[DFT-PBE] Ba2 I2 O1 in #65, -1% uniaxial strain along [010]: maximum distance from Ba to its first-shell neighbors = 2.623 Å, average strain perpendicular to the loading direction = 0.273 %
[DFT-PBEsol] BaSrTi2O6 in Amm2, +1% uniaxial strain along [100]: maximum distance from Ba to its first-shell neighbors = 2.874 Å
[DFT-r2SCAN] barium titanium tin oxide (Ba2TiSnO6) in #38: maximum distance from Ba to its first-shell neighbors = 2.985 Å
[DFT-r2SCAN] barium titanium lead oxide (Ba2TiPbO6) in #38: maximum distance from Ba to its first-shell neighbors = 3.031 Å
[DFT-PBEsol] orthorhombic barium dihydride, -2.4% uniaxial strain along [100]: maximum distance from Ba to its first-shell neighbors = 2.931 Å, average strain perpendicular to the loading direction = 0.539 %
[DFT-r2SCAN] Ba3Ti2SnO9 in Cmmm: maximum distance from Ba to its first-shell neighbors = 2.904 Å
[DFT-PBE] Ba1 Co1 O1 S1 in #63, +1% biaxial strain in the (100) plane: maximum distance from Ba to its first-shell neighbors = 3.312 Å, strain along the (100) plane normal = -0.657 %
[DFT-r2SCAN] Ba2SrTi3O9 in Cmmm, -1.2% uniaxial strain along [100]: maximum distance from Ba to its first-shell neighbors = 2.864 Å, average strain perpendicular to the loading direction = 0.279 %
[DFT-PBEsol] Ba1 C1 Co2 N1 in #69, +3% biaxial strain in the (001) plane: maximum distance from Ba to its first-shell neighbors = 3.300 Å, strain along the (001) plane normal = -2.153 %
[DFT-r2SCAN] barium cobalt fluoride (BaCoF4) in #36, -0.5% biaxial strain in the (001) plane: maximum distance from Ba to its first-shell neighbors = 2.826 Å, strain along the (001) plane normal = 0.616 %
[DFT-PBE] barium zirconium tin oxide (Ba3ZrSn2O9) in #65, -1.5% biaxial strain in the (001) plane: maximum distance from Ba to its first-shell neighbors = 2.980 Å, strain along the (001) plane normal = 0.952 %
[DFT-PBE] barium cadmium antimonide (Ba3Cd2Sb4) in #12, +1% uniaxial strain along [010]: maximum distance from Ba to its first-shell neighbors = 3.828 Å, average strain perpendicular to the loading direction = -0.346 %
[DFT-PBEsol] orthorhombic barium titanium oxide, -0.8% biaxial strain in the (001) plane: maximum distance from Ba to its first-shell neighbors = 2.935 Å, strain along the (001) plane normal = 0.448 %
[DFT-PBEsol] barium disulfide in #15, +2% biaxial strain in the (001) plane: maximum distance from Ba to its first-shell neighbors = 3.226 Å, strain along the (001) plane normal = -2.048 %
[DFT-PBE] barium lead tin oxide (BaPbSn2O6) in #25, +2% biaxial strain in the (100) plane: maximum distance from Ba to its first-shell neighbors = 3.175 Å, strain along the (100) plane normal = -1.197 %
[DFT-r2SCAN] barium scandium tantalum oxide (Ba2ScTaO6) in #25, -1.5% uniaxial strain along [100]: maximum distance from Ba to its first-shell neighbors = 3.111 Å, average strain perpendicular to the loading direction = 0.425 %
[DFT-PBEsol] barium zirconium titanium oxide (Ba2ZrTiO6) in #25: maximum distance from Ba to its first-shell neighbors = 2.994 Å
[DFT-PBEsol] barium monosilicide in #63, +1.5% biaxial strain in the (001) plane: maximum distance from Ba to its first-shell neighbors = 4.207 Å, strain along the (001) plane normal = -0.607 %